Computed values

Rb2PbO3 (Pnma), (100) surface, 9.1 Å film
functional: r2SCAN
ionization potential: 4.18 eV

Zn3CdSe2Te2 (P3m1), (11-20)-oriented surface, film thickness 10.5 Å
functional: HSE06
ionization potential: 5.81 eV